Computed values

a RuAl (100) [Pm-3m]/Hf5Te4 (110) [I4/m] junction was studied in r²SCAN+rVV10, where its work of separation (WoS) equals 3.12 J m-2, its minimum atom–atom distance between film and substrate equals 2.36 Å and its work function difference (RuAl minus Hf5Te4) equals 1.15 eV.